Calculated properties

DFT (r2SCAN) run on Zr2TiMoGe2 [Immm, #71] finished: ΔEf = -0.8 eV atom⁻¹
DFT (r2SCAN) run on K3V(O2)4 [I-42m, #121] finished: ΔEf = -1.4 eV atom⁻¹